crystal, system, theory, remark, result
the aqueous oxidation of the Ge-Si bond of Ge(SiH3)2F-SiH3 (a cluster model of SiGe) by HO2⁻, "3 further explicit waters, etchant at 1 mol/L, multistep oxidation", ωB97M-V/SMD//B3LYP-D4, this method missed its lab check, "G_rel of the reactant complex (RC) at 25 °C, with the infinitely separated reactants set to zero 7.7 kJ/mol; free energy of INT1 (bond still intact) relative to isolated reactants at 25 °C -11.5 kJ/mol; ΔG‡(TS2) with respect to the separated reactants for Ge–Si bond scission at 25 °C 11.6 kJ/mol; free energy of INT2 (bond broken, no replacement group bound) with respect to the isolated reactants at 25 °C -18.9 kJ/mol; Gibbs energy of the third transition state relative to the separated reactants (Ge-O forms and O-O breaks, 25 °C) 15.9 kJ/mol; Gibbs energy ΔG of the post-reactive complex relative to the reactants at infinite separation (25 °C) -460.9 kJ/mol"
aqueous-phase reaction of OH⁻ with GeH2(OH)-GeH3 (Ge cluster model) that breaks the Ge-Ge bond, "extra explicit waters: 3, etchant: 1 M, mechanism: associative", ωB97M-V/C-PCM//B3LYP-D4, this method missed its lab check, "G_rel of the reactant complex (RC) at 25 °C, with the infinitely separated reactants set to zero 8.5 kJ/mol; Gibbs free energy difference ΔG at 25 °C of transition state 1 (Ge-O formation accompanied by H transfer) with respect to the sum of the isolated reactants 34.4 kJ/mol; Gibbs free energy of the first intermediate (adduct) relative to the separated reactants at 25 °C 24.4 kJ/mol; Gibbs energy change from the separated reactants to transition state 2 (Ge–Ge bond scission) at 25 °C 55.7 kJ/mol; Gibbs free energy of the second intermediate (bond cleaved, new group on the central atom) relative to the separated reactants at 25 °C 41.9 kJ/mol; Gibbs free energy of TS3 (H transfer) relative to the separated reactants at 25 °C 63.5 kJ/mol"
hydrolysis of the Ge–N bond by liquid water in the Ge(OH)3-NHGe(OH)3 cluster model of an oxidized germanium nitride surface, "3 additional explicit water molecules, pure water, associative mechanism", LC-ωPBE-D3(BJ)/SMD//B3LYP-D4, this method missed its lab check, "G_rel of the reactant complex (RC) at 25 °C, with the infinitely separated reactants set to zero 9.0 kJ/mol; ΔG of TS1 for Ge-O bond formation at 25 °C with respect to the separate reactants 67.3 kJ/mol; Gibbs free energy of the first intermediate (adduct) relative to the separated reactants at 25 °C 55.6 kJ/mol; TS2 free energy vs. free reactants (2 H transfers, 25 °C) 56.2 kJ/mol; Gibbs free energy change from the separated reactants to the second intermediate, an adduct, at 25 °C 6.3 kJ/mol; G(TS3, Ge-N breaking) − ΣG(isolated reactants) at 25 °C 23.4 kJ/mol"
breaking of the Si-O bond in Si(OH)3-OH with HF2⁻ as the aqueous etching species, "no further explicit waters, etchant at 1 mol/L, associative path", r²SCAN-D4/SMD//B3LYP-D4, "this method missed its lab check; with so few waters the separated reactants lie too high, so the etchant seems too reactive", "G_rel of the reactant complex (RC) at 25 °C, with the infinitely separated reactants set to zero -15.0 kJ/mol; ΔG of TS1 for Si-F bond formation at 25 °C with respect to the separate reactants 27.4 kJ/mol; ΔGIM relative to the sum of the isolated reactants (adduct intermediate, T = 25 °C) 7.3 kJ/mol; ΔG‡ of the second TS (Si–O scission with H transfer, 25 °C) measured from the separated reactants 14.8 kJ/mol; Gibbs energy ΔG of the post-reactive complex relative to the reactants at infinite separation (25 °C) -29.8 kJ/mol"